Computed values

At the PBE+D3(BJ) level, ordered W₀.₅Mo₀.₅S₂ [P6̄m2] (+3.6% [0001] uniaxial strain, lateral dimensions fixed) shows an average nearest-neighbor distance of 2.406 Å, a min. W–1NN distance of 2.410 Å and a largest W–ligand distance in the first coordination shell of 2.410 Å.
At the r²SCAN level, CaAl₂HfO₆ [R32] (at a pressure of 7.5 GPa) shows a unit cell dimension a of 5.146 Å, a unit-cell parameter c of 12.33 Å, a crystallographic density D_x of 6.493 g cm⁻³, an average nearest-neighbor distance of 1.909 Å, a min. O–1NN distance of 1.830 Å and a largest O–ligand distance in the first coordination shell of 2.026 Å.
According to PBE, Mn₃Fe₅ [Im3̄m] has a mean atomic volume of 11.1 Å³/atom.
According to LDA, GeBiSb₃Te₇ [P3m1] (ε_biax = -4.5% in the (112̄0) plane) has a strain energy of 42.46 meV per atom and an average in-plane normal stress (+ tensile, − compressive) of -5.307 GPa.
According to PBEsol, Li₃Ru₃PdO₈ [R3̄m] (remark: doubtful: two programs disagree under PBEsol) has an average DOS within approximately ±0.4 eV of the Fermi level of 0.434 states/eV per atom.
According to EAM (force field), Fe₈Co₅Pd₃ [Cmm2] (ε_biax = -3% in the (001) plane) (remark: doubtful: it relaxed to a cell whose proportions differ from the given one's by over 8%) has a mean atomic volume of 11.6 Å³/atom.
According to PBEsol, ThCo₂ [Fd3̄m] (remark: without LO-TO splitting) has a highest optical phonon frequency at Γ of 254 cm^-1.
At the HSE06 level, ZrSnO₄ [Cmmm] (ε_biax = -1% in the (010) plane) shows a computed lowest direct band-gap energy E_dir of 4.034 eV.
According to PET-OMat-S (machine-learned potential), ordered Ge₀.₂Si₀.₈C [R3m] has an E_f of -0.13 eV atom⁻¹.
At the HSE06 level, SrPbZrTiO₆ [I4̄] shows a computed lowest direct band-gap energy E_dir of 3.931 eV.
At the PBE level, Cr6InP4 [P-6m2] shows a largest on-site spin moment of 1.020 Bohr magnetons.
According to PBE, TiSn3S7Te [R3m] has a unit cell dimension a of 7.683 Å, a unit-cell parameter c of 17.48 Å, a crystallographic density D_x of 4.214 g cm⁻³ and an average nearest-neighbor distance of 2.553 Å.
At the SevenNet-0+D3(BJ) (machine-learned potential) level, K₂HgF₄ [I4/mmm] shows an E_f of -2.20 eV atom⁻¹.
At the SevenNet-0 (machine-learned potential) level, ScGeSbTe₄ [Cccm] shows a mean atomic volume of 31.0 Å³/atom.
According to r²SCAN, BVO₄ [I4̄] (remark: doubtful) has an effective mass of electrons of 2.71 m_e.
According to PET-OMAD-S (machine-learned potential), a two-dimensional (2D) nanosheet of NbMo₂ReS₈ (both in-plane lattice constants changed by +3%) has a strain energy of 23.02 meV per atom and a mean in-plane 2D stress (positive = tensile) of 4.054 N/m.